crystal & system & method & remark & result \\
\hline
low-density amorphous InGaZnO4 (4.75 g/cm³) & Ga atom (with a share of the trapped electrons; neighbours O at 1.87, 1.89 and 1.94 Å; nearest metal Ga at 2.42 Å; 3.14 Å from the defect) at interstitial H (charge -1; as a hydroxyl; nearest metals Ga at 2.4 Å, Zn at 2.6 Å, In at 2.6 Å, Ga at 3.0 Å and Ga at 3.1 Å) & DFT (r2SCAN) & a learned potential made the glass; metals trap two of the electrons, and in HSE06 such forms are almost never as stable as charge +1; includes a lasting rearrangement of the glass & gain ΔNs in sphere-integrated s-state occupation, referenced to the same atom in the defect-free system 0.09 \\
silanol-terminated SiO2 (α-cristobalite, (101) face) with 4.9 single ≡Si–OH sites per nm² & C atom (in C10H24N3W; bonded to 3 H and C; one of 6 alike) of the adsorbed product of the step O-H* + W(NtBu)2(NMe2)2 → O-W(NtBu)2(NMe2)* + HNMe2, θ = 0.61 nm⁻² & r2SCAN ΔSCF on r2SCAN+rVV10 geometries & not checked against measurements; the product may have lower forms & core-level C 1s binding-energy shift (relative to C bonded to 3 H and C in gaseous W(NtBu)2(NMe2)2) -0.01 eV; initial-state part of the C 1s shift (relative to C bonded to 3 H and C in gaseous W(NtBu)2(NMe2)2) 0.52 eV; final-state (screening) part of the C 1s shift (relative to C bonded to 3 H and C in gaseous W(NtBu)2(NMe2)2) -0.53 eV \\